Computed values

[DFT (r2SCAN)] V at the Σ5 (310)[001] symmetric tilt grain boundary in fcc Cu, substituting for Cu 2.7 Å from the boundary plane, one solute atom per 0.81 nm² (remark: this method missed its lab check): segregation energy from a substitutional site in bulk Cu (negative if bound) = -0.05 eV
[RPBE//r2SCAN+rVV10] bare (110)-oriented In0.5Ga0.5As substrate, etch step *GaF + HF(g) → *GaF-F + H (on 1 As) (HF splitting its H-F bond; once the site has reacted with 1 HF), 1.46 nm² supercell (remark: not checked against measurements; the alloy is an ordered stand-in): adsorption energy before reaction (negative if bound) = -0.59 eV, reaction energy (from the separated reactants to the product) = 0.22 eV
[rev-vdW-DF2//r2SCAN+rVV10] Ta(NMe2)5 adsorbed on fluorinated β-Ga2O3(010), with 2.9 terminal F and 8.7 bridging F per nm², coverage 0.73 per nm², intact (remark: not checked against measurements; partly dissociated, with a bond stretched by over 18%; the surface is metastable, as it has a lower form; a bond of the surface opens): adsorption energy (negative if bound) = -2.41 eV
[HSE06 on r2SCAN geometries] amorphous Ga-Zn oxide (Ga:Zn = 1:1), Ga atom (bonded to 5 O; 3.95 Å from the defect) at interstitial H (charge -1; as a hydroxyl; nearest metals Zn at 2.4 Å, Ga at 2.5 Å, Ga at 2.6 Å, Zn at 2.7 Å and Ga at 3.0 Å) (remark: such values missed their lab check; a learned potential made the glass; metals trap two of the electrons; includes a lasting rearrangement of the glass): quadrupole coupling C_Q of ⁷¹Ga = -17.9 MHz
[DFT (r2SCAN)] amorphous In-Ga oxide (In:Ga = 1:2), Ga atom (with a share of the trapped electrons; neighbours O at 1.82, 1.96 and 2.01 Å; nearest metal In at 2.64 Å; 1.63 Å from the defect) at an O vacancy (charge 0; the missing O was bonded to 2 In and 1 Ga; nearest metals Ga at 1.6 Å, In at 1.7 Å, In at 2.7 Å, In at 2.9 Å and Ga at 3.4 Å) (remark: not checked against measurements; a learned potential made the glass; with the core hole its sign may differ): initial-state Ga 1s binding-energy shift (relative to its element's mean in the defect-free film) = 0.22 eV, initial-state Ga 1s binding-energy shift (relative to the same atom without the defect) = 0.02 eV
[DFT (r2SCAN)] titanium tantalum nitride (TiTaN2) in I41/amd, #141, Ge diffusion by exchange with a vacancy, alloy with ordered site occupancy, diffusing atom at a N lattice site, forming a pair with a missing N atom (remark: this method missed its lab check): activation energy of diffusion at a fixed vacancy concentration = 2.36 eV
[harmonic transition-state theory on rev-vdW-DF2] surface step Ir(C2H4)* → Ir* + C2H4* on the Al/Ir-terminated (110) facet of IrAl at 5.9 AlCl/nm² precoverage, 1.02 nm² surface supercell (remark: this method missed its lab check on clean surfaces' barriers; an adsorbed state may be short-lived; the layer rearranges into a higher form than its reference, and a lower one may exist; only an estimate, as no saddle converged): log10 of the backward rate constant in s⁻¹ (300 °C, per site at unit coverages) = -1.0
[rev-vdW-DF2] atomic H on tetragonal-phase MoSi2(112), Si termination, precovered by 7.3 H per nm², 1.65 nm² surface supercell: shortest bond from adsorbate H to surface Mo = 1.75 Å